Calculated properties

We ran ωB97M-V//r2SCAN+rVV10 with a CCSD(T) cluster correction on the reaction SiH3CH3(g) + H* → SiH2CH3* + H2(g) (exchange with a surface group; the two bonds swap partners) at a surface Ge atom on Ge(111):H (1.25 nm² cell) (remark: not checked against measurements) and found that its surface reaction barrier from the adsorbed reactant, E_act is 2.60 eV, its saddle-point energy relative to the separated reactants is 2.37 eV, its reverse activation energy from the adsorbed products is 2.78 eV and its E_a,overall incl. desorption (largest energy increase from any state to a later one) is 2.60 eV.

We ran HSE06-D3(BJ)//r2SCAN+rVV10 on the etch step (*O)SiF3 + HF(g) + HF(g) → *OH + HF(g) + SiF4(g) (HF breaking the last Si-O back bond, with a second HF as the proton's relay; once the site has reacted with 2 HF) on α-quartz SiO₂(101̄0) with 7.6 vicinal silanols per 100 Å² (1.31 nm² cell) (remark: r2SCAN+rVV10 missed its lab check on barriers; a higher saddle may lie on the way; the saddle covers only a later part of the step) and found that its E(TS) − E(adsorbed reactants) is 1.74 eV and its relative TS energy (separated reactants = 0) is 0.63 eV.

When the reaction C3H8(g) → CH(CH3)2* + H* (dissociative adsorption; CH(CH3)2 goes to the Ga atom and H to the N atom) at two bonded surface atoms (bare Ga and bare N) on clean (112̄0) GaN (1.14 nm² cell) is calculated with r2SCAN+rVV10 (remark: this method missed its lab check on barriers; a lower path may exist), the E(TS) − E(adsorbed reactants) is 1.63 eV, the relative energy of the TS (separated reactants = 0) is 1.12 eV, the activation barrier for the reverse reaction is 2.01 eV and the largest energy rise from any state to any later state along the reaction coordinate is 1.63 eV.

We ran rev-vdW-DF2//r2SCAN+rVV10 on the etch step (*N)3SiF + HF(g) → (*N)2SiF2 + *NH (HF breaking the Si-N back bond, with a neighbouring group of the surface as the proton's relay) on β-Si₃N₄(101̄0) with surface group densities of 4.5 nm⁻² for NH₂ and 4.5 nm⁻² for NH (1.32 nm² cell) (remark: r2SCAN+rVV10 missed its lab check on barriers) and found that its E(TS) − E(adsorbed reactants) is 2.00 eV, its relative TS energy (separated reactants = 0) is 1.08 eV and its reverse barrier height is 1.41 eV.

When the reaction Al(CH3)2* → AlCH3* + CH3* (decomposition of an adsorbed fragment; the group's CH3 moves to a surface Ga atom that is bonded to its site, and its Al atom bonds to a surface As atom that is two bonds from its site) at two bonded surface atoms (Ga-CH3 and As-Al(CH3)2) on otherwise clean GaAs(110) surface (1.35 nm² cell) is calculated with r2SCAN+rVV10 (remark: this method missed its lab check on barriers; the surface rearranged as it relaxed), the forward barrier from the beginning of the reaction path is 0.50 eV and the activation energy of the reverse reaction is 0.15 eV.

When the etch step (*Si)2SiI2 + I2(g) → (*Si)SiI3 + *SiI (I2 breaking the Si-Si back bond; once the site has reacted with 1 HI) on Si(111), with one H on each top Si atom (1.15 nm² cell) is calculated with HSE06-D3(BJ)//r2SCAN+rVV10 (remark: r2SCAN+rVV10 missed its lab check on barriers; a lower path may exist; other bonds change too; the saddle covers only part of the step), the E(TS) − E(adsorbed reactants) is 1.98 eV, the relative TS energy (separated reactants = 0) is 1.26 eV, the reverse barrier height (from an intermediate state) is 0.23 eV and the ΔE‡_overall (maximum of E_j − E_i with state j after state i) is 1.98 eV.

We ran PBE0-D3(BJ) on r2SCAN+rVV10 geometries on the reaction Si-N + HBr → Si-Br + H-N of one molecule with one Si-N bond in amorphous Hf2Si2O5N2 (at one 1.75 Å bond picked for a low transition state and as typical, with the attacked Si bonded to 2 O and 2 N, and the leaving N to 3 Si at angles of 110° and 120° to the bond) (remark: barely checked against measurements; a learned potential made the glass; other bonds change too; probably about 0.2 eV too low, to judge by coupled cluster on molecules; the search is unsure in glasses with a metal; includes the molecule's move from another atom, where it may react more easily; the attacked bond doesn't fully break; a higher saddle may lie on the way) and found that its ΔE‡ relative to the molecule's lowest minimum beside the bond is 0.40 eV.

When the reaction Cl* + H* → HCl(g) (recombinative desorption) at the two atoms of the upper terrace's last dimer (Ge-Cl and Ge-H) on otherwise H-passivated Si(001)-2×1 surface with rebonded SB steps (4.73 nm² cell) is calculated with HSE06-D3(BJ)//r2SCAN+rVV10 with a CCSD(T) cluster correction (remark: r2SCAN+rVV10 missed its lab check on barriers; no saddle was found), the E_a is 2.08 eV.

When the reaction Al-O + CH3OH → Al-OCH3 + H-O of one molecule with one Al-O bond in LaAlO₃ (amorphous) (at one 1.75 Å bond picked as typical, with the attacked Al bonded to 4 O, and the leaving O to 2 Al and 2 La at angles of 85°, 121° and 126° to the bond) is calculated with r2SCAN+rVV10 (remark: barely checked against measurements; a learned potential made the glass; other bonds change too; probably about 0.2 eV too low, to judge by coupled cluster on molecules; the search is unsure in glasses with a metal; includes the molecule's move from another atom, where it may react more easily; the attacked bond doesn't fully break; a higher saddle may lie on the way), the ΔE‡ relative to the molecule's lowest minimum beside the bond is 0.68 eV.

When the reaction O-H* + SiMeCl3 → O-SiMeCl2* + HCl (first ligand exchange) on hydroxylated α-Al2O3(0001), with 15.3 bridging OH per nm² (1.37 nm² cell) is calculated with HSE06-D3(BJ)//r2SCAN+rVV10 (remark: r2SCAN+rVV10 missed its lab check on barriers), the E(TS) − E(adsorbed reactants) is 1.00 eV, the relative energy of the TS (separated reactants = 0) is 0.37 eV and the overall ΔE‡ including the desorption step (greatest rise from any state to any that follows it) is 1.00 eV.

We ran r2SCAN+rVV10 on the etch step (*Sb)2(*SbBr)GaBr → the surface without it + GaBr(g) (GaBr leaving; once the site has reacted with 1 Br2) on GaSb(110) at zero adsorbate coverage (1.58 nm² cell) (remark: not checked against measurements; it's only for a move to another site; the saddle may be that of another motion) and found that its E_a is 1.77 eV, its reverse activation energy from the adsorbed products is 0.82 eV and its E_a,overall (largest rise from any state to a later one, incl. desorption) is 2.07 eV.

When the reaction SiH3(NSi2H6) → SiH3* + NSi2H6* (dissociative adsorption) on clean m-HfO₂(1̄11) (1.31 nm² cell) is calculated with HSE06-D3(BJ)//r2SCAN+rVV10 (remark: r2SCAN+rVV10 missed its lab check on barriers; a higher saddle may lie on the way), the E(TS) − E(adsorbed reactants) is 0.27 eV, the relative energy of the TS (separated reactants = 0) is -1.80 eV, the activation barrier for the reverse reaction is 0.75 eV and the largest energy rise from any state to any later state along the reaction coordinate is 0.27 eV.